epsilon-Ti₂N (space group P4₂/mnm), neutral nitrogen interstitial, 24-site supercell
functional: GGA-PBEsol
DOS within ~0.4 eV of E_F: 0.461 states/eV per atom